DFT results

| Crystal | Symmetry | Case | Theory | Result |
|---|---|---|---|---|
| Ag1 Cu4 Li5 | Cmmm | -0.75% strain applied along the [100] axis | mBEEF | density of states within about 0.2 eV of the Fermi energy 0.299 states/eV per atom |
| Ca1 Cu3 Ge1 | P4mm | - | PBEsol | E_form -0.20 eV atom⁻¹ |